With r²SCAN, we obtain for an O atom (bonded to 1 In, 1 Ga and 1 Zn; to 1 In, 1 Ga and 2 Zn without the defect; 2.84 Å from the defect) at an O vacancy (charge +2; the missing O was bonded to 1 In, 1 Ga and 1 Zn; nearest metals Zn at 2.3 Å, Ga at 2.7 Å, In at 3.0 Å, In at 3.1 Å and Ga at 3.4 Å) in a-InGaZnO (In:Ga:Zn = 2:1:2) (remark: not checked against measurements; a learned potential made the glass; without the cell's charged background, about 0.2 eV higher per unit of positive charge; with the core hole its sign may differ) an initial-state O 1s core-level binding energy shift relative to the O average in the defect-free film of -0.23 eV and an O 1s binding energy shift in the initial-state approximation, relative to the same atom without the defect of -0.07 eV. Calculations on Pd_Co in CoSi2 (cobalt disilicide) [Fm-3m] with LAK + defect scattering theory (remark: not checked against measurements) yield a Δρ0/c in the dilute limit of 5.04 μΩ cm per at.%.